DFT results

| Crystal | Space group | Theory | E_f [eV per atom] | measured |
|---|---|---|---|---|
| Ca2IrCu | Amm2, #38 | r²SCAN | -0.25 | - |
| MnFe2Ti3(PO4)6 | P1, #1 | r2SCAN+U | -2.61 | - |
| rubidium lead tribromide (RbPbBr3) | Pnma, #62 | r2SCAN+rVV10 | -1.46 | - |
| rubidium triiodide (RbI3) | Pnma, #62 | r2SCAN+rVV10 | -0.91 | formation enthalpy -345 kJ/mol, or -0.894 eV/atom (orthorhombic) |
| Y2AuZn3Al4 | P-4m2, #115 | r²SCAN | -0.52 | - |
| NdMg3 | Fm-3m | r²SCAN | -0.15 | - |
| MgZrAu | P63/mmc, #194 | r²SCAN | -0.51 | - |
| Nb5CrRu10B4 | P4/m | r²SCAN | -0.47 | - |
| NiCu2Al3 | Cmmm, #65 | r²SCAN | -0.36 | - |
| Ni2FeSe4 | C2/m | r²SCAN | -0.34 | - |
| Rb2Ce3S6 | C2/m | r2SCAN+rVV10 | -2.10 | - |
| TaZn2Ga | P4/mmm | r²SCAN | -0.19 | - |
| MgAuAs | F-43m | r²SCAN | -0.44 | - |
| Ba3In2Ga2Ge4 | P-3m1 | r²SCAN | -0.54 | - |
| C15H13FN2O3 | P-1, #2 | r2SCAN+rVV10 | -0.26 | - |
| Pu2IBr3 | C2/m, #12 | r2SCAN+rVV10 | -1.67 | - |
| Rb3ScNp2Te6 | C2/m, #12 | r2SCAN+rVV10 | -1.44 | - |
| SrCu2Zn3 | P6/mmm, #191 | r²SCAN | -0.18 | - |
| AuZn2Ga8 | C2/m | r²SCAN | 0.04 | - |
| silver bismuth telluride (AgBiTe2) | Pnma, #62 | r2SCAN+rVV10 | -0.14 | - |
| Bi2SbS4Br | C2/m, #12 | r2SCAN+rVV10 | -0.46 | - |
| Ta2V3Si4 | P21/c, #14 | r²SCAN | -0.60 | - |
| ZrCuSn | Pnma, #62 | r²SCAN | -0.43 | - |
| RbLiWBr6 | C2/c | r2SCAN+U+rVV10 | -1.14 | - |
| Hf2Zr7Rh2 | C2/m, #12 | r²SCAN | -0.23 | - |
| K3Tl3ZrO8 | R-3m, #166 | r²SCAN | -1.63 | - |
| Zr2Nb2Pd | I4/mmm, #139 | r²SCAN | -0.30 | - |
| Fe2Ni | P-3m1, #164 | r²SCAN | 0.02 | - |
| Y2MgSe3 | I4/mmm, #139 | r²SCAN | -1.80 | - |
| Rb2Ni2CoS4 | Fmmm, #69 | r²SCAN | -0.84 | - |
| Ta2Nb5 | I4/mmm | r²SCAN | 0.00 | - |
| V5Ru3 | Cmmm | r²SCAN | -0.37 | - |